| Formula | Symmetry | Case | Functional | Remark | Result |
|---|---|---|---|---|---|
| Li2CaBr4 | C2/m | (110) surface, 12.1 Å film | DFT-HSE06 | - | IP 7.82 eV |
| FrPbSb | C2/m, No. 12 | (010)-oriented surface, 9.2-Å-thick slab | HISS | doubtful: it includes the strain energy of another functional's geometry | surface energy per unit area 0.30 J m⁻² |
| Pd<sub>3</sub>In | P6<sub>3</sub>/mmc, No. 194 | (0001)-oriented surface, 11.3-Å-thick slab | DFT-HSE06 | - | work function Φ 4.74 eV |
| Cs2ZnCl3F2 | Amm2 | - | TM | doubtful: it includes the strain energy of another functional's geometry | ΔE<sub>mix</sub> vs. P4/mmm Cs<sub>2</sub>ZnF<sub>5</sub> and P4/mmm Cs<sub>2</sub>ZnCl<sub>5</sub> -2.793 meV atom⁻¹ |
| InGa<sub>3</sub>Al<sub>4</sub>As<sub>8</sub> | C2, No. 5 | - | DFT (LDA) | - | calculated bandgap energy 0.77 eV |
| Ag2Au6Sn | Imm2 | - | DFT-PBEsol | - | ΔH<sub>f</sub> -0.05 eV atom⁻¹ |
| tetragonal spinel ZnV<sub>2</sub>O<sub>4</sub> | - | point defect Mn<sub>V</sub>, 1 out of 8 | vdW-DF2 | - | substitution energy E<sub>sub</sub> 1.68 eV |
| Au<sub>5</sub>InGe | P4/mmm, No. 123 | point defect Si<sub>In</sub>, 1 out of 4 | r²SCAN+SOC | - | density of states within about 0.4 eV of the Fermi energy 0.304 states/eV per atom |
| Ga<sub>2</sub>NAs | R3m, No. 160 | - | LAK | doubtful | density of states within about 0.4 eV of the Fermi energy 0.082 states/eV per atom |
| Hf<sub>2</sub>Rh<sub>6</sub>C | Fm-3m, No. 225 | (111)-oriented surface, 18.3-Å-thick slab | DFT-PBEsol | - | surface energy per unit area 2.58 J m⁻² |
| Pd<sub>4</sub>P | I4<sub>1</sub>/a, No. 88 | (001)-oriented surface, 11.1-Å-thick slab | mBEEF | doubtful: it includes the strain energy of another functional's geometry | surface energy per unit area 1.33 J m⁻² |
| Sr<sub>4</sub>SnPbS<sub>6</sub> | C2, No. 5 | - | DFT (LDA) | - | ΔH<sub>f</sub> -1.73 eV atom⁻¹ |
| SrPtH4 | Immm | (001) surface, 10.5 Å film | WC | doubtful: it includes the strain energy of another functional's geometry | surface energy per unit area 0.28 J m⁻² |
| Ru<sub>2</sub>CoNi | P-6m2, No. 187 | - | OFR2 | - | density of states within about 0.2 eV of the Fermi energy 1.026 states/eV per atom; mean Fermi velocity ⟨v<sub>F</sub>⟩ 3.544 10⁵ m/s; spin polarisation of the electronic states near the Fermi level 6.45 %; largest atomic spin magnetic moment 1.088 μB |
| MnGeO3 | C2/c | (001) surface, 10.3 Å film | DFT-PBEsol | not the ground state; doubtful | work function Φ 4.54 eV |
| La<sub>3</sub>Ru<sub>2</sub> | R-3c, No. 167 | neutral point defect Ar<sub>i</sub>, 30-atom supercell, La-rich conditions | DFT-HSE06 | doubtful: it includes the strain energy of another functional's geometry | E<sub>f</sub> 2.44 eV |